Simulation summary

- the reaction C2H5* → C2H4* + H* on Ir(100): rev-vdW-DF2 length of the breaking C-H bond in the transition state 1.44 Å, transition-state imaginary-mode wavenumber with immobile slab atoms, sign dropped 812 cm-1, q_ads(TS), net Bader charge -0.02 e, ZPE correction to E_a,fwd -0.13 eV